DFT results

magnesium sulfide (F-43m, no. 216), Mn replacing Mg by r2SCAN with HSE06 band edges => emission width at 300 K (electron capture at charge +1) 0.43 eV
Cd2SnSiP4 (I-4, no. 82), vacancy on the Si sublattice by r2SCAN with HSE06 band edges => emission width at 300 K (electron capture at charge +1) 0.23 eV
BaMg3(CO3)4 (R32, no. 155), vacancy on the Ba sublattice by r2SCAN with HSE06 band edges (remark: further charges may be stable) => emission width at 300 K (electron capture at charge -1) 0.89 eV
OsSbSe (P2_1/c, no. 14), vacancy on the Se sublattice by r2SCAN with HSE06 band edges (remark: further charges may be stable) => emission width at 300 K (hole capture at charge -2) 0.19 eV
PdTiO4 (I4_1md, no. 109), Ti interstitial by r2SCAN with HSE06 band edges (remark: further charges may be stable) => emission width at 300 K (hole capture at charge +2) 0.40 eV
tetragonal zinc orthotitanate, H interstitial by r2SCAN with HSE06 band edges => emission width at 300 K (hole capture at charge 0) 0.59 eV
CeHf3O8 (P-1, no. 2), vacancy on the O sublattice, Wyckoff position 2i (0.07, 0.98, 0.62) by r2SCAN with HSE06 band edges (remark: further charges may be stable) => emission width at 300 K (hole capture at charge +1) 0.39 eV
CdGaON (Pca21), Co on Ga's site by r2SCAN with HSE06 band edges => emission width at 300 K (hole capture at charge 0) 0.37 eV